Formula, System, Method, Remark, "Infrared intensity (per cell, field normal to the surface) [km/mol]"
amorphous SiO2 with a surface OH density of 4.1 nm⁻², "band of the Si-O stretch of OH bonded to Si (mixed with the motion of the slab's own bonds; bend of OH bonded to Si; the higher in wavenumber of 2 such; one mode per cell) at the reacting site after the step O-H* + O-Si(nPr)Cl2* → (O)2Si(nPr)Cl* + HCl (earlier: Si(nPr)Cl3 binds at O-H and loses Cl as HCl), 1.5 nm² per periodic cell", PBEsol, "not checked against measurements; one small patch, and a learned potential made the glass; the product may have lower forms", 140